First-principles data

Compound & Space group & System & Theory & Result \\
\hline
MgAu6Ge & P4/mmm & Sn substituting for Ge, 1 in 4 & HSE06 & energy of substitution -0.61 eV \\
HfZr₃Ta₂N₆ & Cm & neutral zirconium vacancy defect (Vac(Zr)) (site 1 of 3), 36-atom simulation cell, with respect to the elemental phases & PBEsol & ΔE_f 2.71 eV \\